formula, space group, method, remark, formation energy from the elements [eV per atom], experiment
Mg3AuGa3Ge2, P-62m, HSE06, -, -0.23, -
SrPdAu4, F-43m, SevenNet-0 (machine-learned potential), -, -0.42, -
InAl2N3, P3m1, r2SCAN, -, -1.01, -
ordered Nb0.4Ta0.6, C2/m, HSE06, -, -0.01, -
Zn3SiGe2P6, C2, vdW-DF-C09, doubtful: it includes the strain energy of another functional's geometry, -0.18, -
TiAgIn, P63/mmc, r2SCAN, -, -0.06, -
HfZrNiS4, Cm, MACE-MPA-0+D3(BJ) (machine-learned potential), -, -1.49, -
NaMgAs, P-6m2, PET-MAD-S 1.6 (machine-learned potential), -, -0.59, -
Ba2SrLa4O9, R3, BEEF-vdW, -, -3.18, -
ordered Nb2In0.5Ga0.5, C2/m, HSE06, -, -0.14, -
La2InFeO6, R-3, LDA, not the ground state; doubtful: it includes the strain energy of another functional's geometry, -2.66, -
ordered Sc0.625Ga0.375N, R-3m, PET-MAD-S 1.6 (machine-learned potential), -, -1.46, -
TiNbSnC, P-6m2, rMS-RPBEl, -, -0.65, -
ordered MoIn0.5Ga0.5O3, Pm, r2SCAN, -, -1.66, -
Mo2AlRh, P4/mmm, HSE06, doubtful: it includes the strain energy of another functional's geometry, -0.30, -
Rh2Ge, P-62m, OFR2, -, -0.33, -
ordered Cs0.5Rb0.5VN2, F-43m, vdW-DF3-opt2, -, -0.97, -
CuInTe2, R3m, PET-OMAD-S (machine-learned potential), -, -0.17, CuInTe2 (I-42d): formation enthalpy = -107.1 kJ/mol
CsK2Ag3Sb2, R-3m, r²SCAN+D3(BJ)-ATM, doubtful: it includes the strain energy of another functional's geometry, -0.44, -
Cs2AgRhF6, Fm-3m, PBEsol, -, -2.00, -
Sc3C2, R-3c, r²SCAN+SOC, -, -0.62, -
ordered AlAs0.8Sb0.2, I-4m2, r²SCAN+D3(BJ)-ATM, -, -0.51, -
KIrSe2, R3m, RPA@r²SCAN, -, -0.75, -
RuPt2, I4/mmm, LDA, doubtful: it includes the strain energy of another functional's geometry, 0.17, -
HfAgZnIn, P4mm, HSE06, -, -0.14, -
ScTiCu, P4/nmm, r²SCAN+SOC, -, -0.11, -
ordered WS0.25Te1.75, P3m1, LDA, doubtful: it includes the strain energy of another functional's geometry, -0.14, -
Nb3Hg, Pm-3n, HSE06, -, 0.10, -
ZrP2O6F2, P-3m1, PBEsol, doubtful: it includes the strain energy of another functional's geometry, -2.81, -
SrCu2Sn, R-3m, r2SCAN, -, -0.28, -
ordered SrSe0.25Te0.75, Cmmm, r2SCAN, -, -2.11, -
HfRuI6, P-31m, TM, doubtful: it includes the strain energy of another functional's geometry, -0.86, -